Calculated properties

| Crystal | Symmetry | experimental value | Theory | Result |
|---|---|---|---|---|
| Hf3GeB4 | R-3m | - | r²SCAN | density 11.15 g/cm³; cohesive energy 6.84 eV/atom; states at Fermi level 0.215 per eV per atom |
| tetragonal dimanganese boride | I4/mcm | density 7.18 g/cm³ (tetragonal, theoretical density from lattice) | r²SCAN | density 7.27 g/cm³; energy above competing phases 41 meV/atom; states at Fermi level 0.31 per eV per atom |